Computed values

formula & case & theory & remark & result \\
\hline
clean (0001) surface of ruthenium & reaction Ru(chd)(CO)3 → Ru(chd)(CO)3* (between the inhibitors; Ru(chd)(CO)3 = tricarbonyl(1,3-cyclohexadiene)ruthenium) at a full inhibitor layer of pyridine (bound by pyridine → pyridine*; 2.5 per nm²), 1.57 nm² of surface per supercell & optB88-vdW//r²SCAN+rVV10 & not checked against measurements; the inhibitors move aside, over an unknown barrier & reaction energy (from the separated reactants to the adsorbed products) -2.01 eV \\
reaction MoH2(cyclo[C(CHCH3)CHCHCHCH])(EtCp)* → MoH2(EtCp)* + cyclo[C(CHCH3)CHCHCHCH]* on Mo(110) & - & rev-vdW-DF2 & this method puts whole depositions too far uphill & reaction energy (each species adsorbed separately) -0.28 eV \\